Computed values

Within DFT-PBEsol, the (010) surface of MoPt2Ge3 in Pmc21 (9.3 Å film) is found to have a theoretical bandgap of 0.00 eV.
The (110) surface of Heusler TiPd2Al in Fm-3m (19.7 Å film) was studied in r²SCAN+SOC, where its theoretical bandgap equals 0.00 eV.